Computed values

In2Ga3N5 (R3m, #160) was studied in PBEsol, where its volume equals 13 Å³ per atom.
Within LDA, β-indium(III) iodide is found to have a calculated smallest direct gap of 1.728 eV.
Within MACE-MPA-0 (machine-learned potential), PtGeSSe (P4mm, #99) is found to have a formation energy of 0.0 eV per atom.
Within PBEsol, IrCo2Ni (P4/mmm, #123) (remark: not the ground state) is found to have a Drude plasma energy (along c) of 5.042 eV, a resistivity times mean free path, ρλ (mean over directions) of 5.301 10⁻¹⁶ Ω m², a resistivity times mean free path, ρλ (in the basal plane) of 4.720 10⁻¹⁶ Ω m² and a resistivity times mean free path, ρλ (along c) of 7.033 10⁻¹⁶ Ω m².
Within r2SCAN, Hf3CN2 (C2/m, #12) (-3% biaxial strain in the (001) plane, other dimensions held) is found to have a mean distance to the nearest neighbour of 2.201 Å, a shortest distance from Hf to its first shell of neighbours of 2.192 Å and a longest distance from Hf to its first shell of neighbours of 2.291 Å.
Al2NP (R3m) (+0.75% biaxial strain in the (0001) plane) was studied in optB86b-vdW, where its volume equals 15 Å³ per atom.
Within GFN1-xTB (tight binding), In4P3N (P-43m, #215) (+1.6% biaxial strain in the (001) plane, other dimensions held) is found to have an energy relative to the unstrained cell of 5.502 meV/atom and a mean in-plane stress, positive in tension of 2.189 GPa.
VWTi2O8 (Pmmm, #47) was studied in PBEsol (remark: doubtful: the average over energy may be far from the value at the Fermi level itself, and can even change the other way), where its density of states within about 0.4 eV of the Fermi level equals 0.478 states/eV per atom and its spin polarisation near the Fermi level equals 34.65 %.